Simulation summary

| formula | symmetry | case | method | remark | result |
|---|---|---|---|---|---|
| β-Si3N4 | P63/m | interstitial Si, charge +3, spin 1/2, about Cs symmetry, nucleus: N with 3 Si at 1.74 to 1.76 Å, 1.74 Å from the atom with the most spin | HSE06 | - | isotropic hyperfine parameter A_iso of ¹⁴N 10.6 MHz; ¹⁴N dipolar HFCC A_dip (A∥ = A_iso + 2A_dip) 8.27 MHz; CQ(¹⁴N) -1.70 MHz; asymmetry of the EFG tensor 0.20; Voronoi atomic spin population ρ 0.143 electrons; s contribution to the site's PAW-sphere spin magnetisation 0.006 electrons |
| IGZO (InGaZnO4) | P2/m | nitrogen–silicon complex (N_O–Si_Ga), Ga and Zn ordered in rows, charge +1, spin 1/2, on the O site with 2 Ga and 2 Zn at a mean 2.03 Å, about C1 symmetry, nucleus: Zn with 3 O at 1.97 to 2.00 Å and 1 N at 2.04 Å, 2.04 Å from the atom with the most spin | PBEsol on HSE06 geometries | the isotropic part lacks core polarization | isotropic hyperfine coupling constant of ⁶⁷Zn -18.9 MHz; ⁶⁷Zn anisotropic hyperfine constant b (A∥ = a + 2b) -1.89 MHz |